{"formula": "orthorhombic CsKSe3", "sg": "Cmc2_1", "xc": "r²SCAN+rVV10", "volume [Å³/atom]": 33}
{"formula": "trigonal AsC2Th3", "sg": "P-3m1", "case": "compare: mixture", "xc": "PBEsol against the same mixture", "energy in PBEsol above the mixture of its competing phases [meV per atom]": 6}
{"formula": "monoclinic Ca2O4Ti", "sg": "P2_1/c", "xc": "DD-r²SCANH", "calculated band gap [eV]": 4.6}
{"formula": "monoclinic Ba3GeO9Ti2", "sg": "Cm", "xc": "r²SCAN", "static permittivity": 160}